Computed values

Crystal & Symmetry & Case & Method & Remark & Result \\
\hline
half-Heusler YPdBi & F-43m & Sn on Bi's site, in the growth that favours it most & r²SCAN with HSE06 band edges & Its formation energy is below zero at every Fermi level, so either the crystal takes up this defect in bulk, or a competing phase that would limit it isn't listed & formation energy at the VBM for charge state 0 -0.29 eV; formation energy at the VBM for charge state -1 -0.28 eV \\
sodium orthoplumbate & P-1 & O vacancy (V_O), site multiplicity 2, Wyckoff letter i, coordinates 0.01, 0.69, 0.62 & r²SCAN with HSE06 band edges & further charges may be stable & number of unpaired electrons (q = +2) 0.00; number of unpaired electrons (q = +1) 1; number of unpaired electrons (q = 0) 0.00 \\